DFT results

r2SCAN+D3(BJ) run on V3NbS10 (space group No. 6) finished: mean shortest distance from V to any other atom = 2.023 Å, mean shortest distance from Nb to any other atom = 2.173 Å